DFT results

At the r2SCAN+rVV10 level, a N monomer on bare GaAs(110) (remark: not checked against measurements; the adatom is metastable, as it's lower once it enters or rearranges the surface) shows an adatom binding energy relative to the free atom (negative = bound) of -2.642 eV.
At the r2SCAN+rVV10 level, a surface N atom (bonded to 4 Ta, and to Zn of the adsorbate; 0.2 Å above the adsorbate-free surface's top heavy atom) beside intact adsorbed ZnEt2 on clean, distorted cubic TaN(100) surface (surface coverage 0.65 nm⁻²) (remark: the thin slab distorts; the surface is metastable, as it has a lower form) shows a shortest N–Ta bond length of 2.13 Å, a d_max(N–Ta) of 2.28 Å and a r(N_surf–Zn_ads) of 2.07 Å.
According to HSE06 on r2SCAN geometries, AlN (P63mc) with As on 2.78% of the N sites (1.3×10²¹ cm⁻³) (periodic array of neutral dopants, at the undoped r2SCAN lattice, no spin-orbit coupling) (remark: not checked against measurements; the valence band edge is ill-defined) has a shift caused by doping in the lowest of the levels split from the top of the valence band of -0.201 eV, a VBM spectral weight (lowest split component) of 76 %, a shift of the second-lowest VBM sublevel (doped − undoped) of 0.863 eV and a spectral weight (SW) of the second lowest of the levels split from the top of the valence band of 20 %.
According to PBEsol, Li-Si codoped zincblende GaN with 12.5% and 25% of the cations replaced, respectively (fully relaxed, single Ga₃₀Si₁₂Li₆N₄₈ SQS) (remark: not checked against measurements) has a lattice constant a of 4.410 Å.
At the RPBE//r2SCAN+rVV10 level, the reaction O-H* + La(iPrCp)3 → O-La(iPrCp)2* + iPrCpH (first ligand exchange) on hydroxylated hexagonal La₂O₃(0001) surface with 10.0 OH/nm² (1.20 nm² supercell) (remark: r2SCAN+rVV10 missed its lab check on barriers; a higher saddle may lie on the way; crowded by its periodic images) shows an activation barrier from the adsorbed state of 0.61 eV, an ETS relative to separated reactants of 1.62 eV and a reverse barrier from the adsorbed products of 0.42 eV.
At the r2SCAN+rVV10 level, layered hexagonal (held flat) AlN with P on 8.33% of the anion sites (σ = 0, Al₄₈P₄N₄₄ supercell) shows a crystal volume per cation-sublattice site of 20.92 Å³ and a unit-cell c/a ratio of 1.303.
According to vdW-DF2, Ru(EtCp)2 adsorbed on bare Mo(110) (coverage 0.89 per nm², intact) (remark: the same calculation in r2SCAN+rVV10 missed its lab check; partly dissociated, with a bond stretched by over 18%) has an adsorption energy (negative if bound) of -2.11 eV.
At the optB86b-vdW on r2SCAN geometries level, Na in an interstitial position (Naᵢ) in IrSi (iridium monosilicide) [Pnma] (remark: not checked against measurements; it pushes an atom of Ir off its site) shows a dissolution energy of Na, referenced to bulk Na of 3.01 eV.
According to r2SCAN, Be/Zr co-doped rocksalt AlN with 16.7% Be and 16.7% Zr on the cation sites (fully relaxed, single Al₃₂Be₈Zr₈N₄₈ SQS) (remark: not checked against measurements) has a lattice constant a of 4.169 Å.
According to RPBE//r2SCAN+rVV10, the removal of one surface atom as WOCl4(g) on W(110), with half a layer of O in threefold hollows (2×1), after adsorbing 10.6 Cl per nm² (1.13 nm² cell) (remark: not checked against measurements; a rebuilt layer, which a real surface needn't reach; an upper bound) has a removal energy of the most easily removed site found, with surface species providing any ligands of 1.20 eV.
According to r2SCAN, substitutional Ga on the Ge site at the 90° Shockley partial dislocation in Ge (germanium) [Fd3̄m] (Burgers vector 1/6⟨112⟩, line along ⟨110⟩, glide plane (111), core structure: glide set, with the single-period reconstruction, one defect per 16.1 Å of line) (remark: this method missed its lab check in Si) has a dislocation binding energy of the defect with charge -1, positive if attractive of 0.22 eV.
According to r2SCAN on HSE06 geometries, a S-on-O substitution (S_O) in β-gallium oxide [C2/m] (charge +3, spin 1/2, on the O site with 3 Ga at a mean 1.91 Å, about C1 symmetry, nucleus: Ga with 5 O at 1.88 to 2.03 Å, 2.92 Å from the atom with the most spin) (remark: this charge is never the stable one; the isotropic part lacks core polarization; in a test radical the isotropic part was over 25% off the all-electron value) has an isotropic hf interaction constant a of ⁶⁹Ga of -18.7 MHz and a Ga-69 dipolar hyperfine constant A_dip (A∥ = A_iso + 2A_dip) of 1.04 MHz.
According to r2SCAN with semicore states, a Ga atom (bonded to 4 O at 1.83 to 1.86 Å) in In-Ga-Zn oxide (amorphous, 4:1:1 metal atomic ratio) (quenched structure 7, no defects) (remark: such values missed their lab check; a learned potential made the glass) has a NQCC C_Q for Ga-71 of 7.3 MHz.
According to r2SCAN-D4//ωB97X-D3(BJ), the gas-phase oxidative addition Ir(acac)(cod) + N2H4 → Ir(acac)(NH2)2(cod) (acac: acetylacetonate, cod: 1,5-cyclooctadiene) (remark: the same calculation in ωB97M-V missed its lab check on transition metals' reaction enthalpies) has a ΔHr(T = 298 K) of -53.4 kJ mol⁻¹.
At the ωB97M-V/SMD//B3LYP-D4 with no outer waters level, [In(C₅H₈NO₂)(H₂O)₄]²⁺ in aqueous solution (octahedral, singlet, ligand bound by 1 amine N and 1 carboxyl O; ligand, in any protonation state: L-prolinate) shows a WBI of the In–O bond to the ligand's carboxyl group of 0.40, an In–N(amino) WBI of 0.39, a minimum indium–water Wiberg bond index of 0.30 and a largest In–water Wiberg bond order of 0.32.
At the r2SCAN ΔSCF level, an O atom (neighbours Ga at 1.97 Å (which has 6 O), In at 2.10 Å (5 O), In at 2.19 Å (6 O), In at 2.29 Å (6 O)) in amorphous In-Ga oxide (In:Ga = 3:1) (defect-free, quenched sample 7) (remark: not checked against measurements; a learned potential made the glass) shows an EB(O 1s) − ⟨EB(O 1s, defect-free film)⟩ of 0.21 eV.